Calculated properties

* amorphous HfO2 surface with an OH density of 6.7 nm⁻², reaction O-[C2H6ClSi]* + Hf(NMe2)4 → O-Hf(NMe2)3* + [C2H6ClSi]NMe2 (Hf(NMe2)4 = tetrakis(dimethylamido)hafnium) at a full inhibitor layer of dichlorodimethylsilane (bound by SiMe2Cl2 + H* → SiC2H6Cl* + HCl; 3.3 per nm²), cell footprint 1.19 nm²: HSE06-D3(BJ)//r2SCAN+rVV10 (remark: not checked against measurements; one patch of a glass that a learned potential made) reaction energy (from the separated reactants to the adsorbed products) 0.91 eV
* methylated amorphous SiO2 (a model of SiOCH), with 2.8 Si-CH3 and 1.4 OH per nm², carrying the product of O-H* + Mo(NMe2)4 → O-Mo(NMe2)3* + HNMe2, H2 adsorbed, 1.45 nm² cell, gas at 10 Pa: transition-state theory on rev-vdW-DF2//r2SCAN+rVV10 (remark: not checked against measurements; a bond of the adsorbed molecule is much longer than in the gas; one patch of a glass that a learned potential made; the slab may have a lower form) log10 of the equilibrium fractional coverage by the intact molecule, ignoring reactions (250 °C) -9.7
* bare Cu(111) slab, reaction Si(NCO)4 → Si(NCO)3* + NCO*, cell footprint 0.88 nm²: RPBE//r2SCAN+rVV10 (remark: not checked against measurements) reaction energy (from the separated reactants to the adsorbed products) 1.31 eV
* bare Ru(0001), tetrakis(dimethylamido)hafnium adsorbed on a full inhibitor layer of 1-octanethiol (bound by OctSH → C8H17S* + ½ H2; 5.7 per nm²), less one molecule per cell,, 1.57 nm² cell: transition-state theory on optB88-vdW//r2SCAN+rVV10 (remark: not checked against measurements; the reference layer relaxed to a lower form; with estimated vibrations) log10 of the rate constant of molecular desorption in s⁻¹ (150 °C) 10.4, log10 of the rate constant of molecular desorption in s⁻¹ (250 °C) 12.1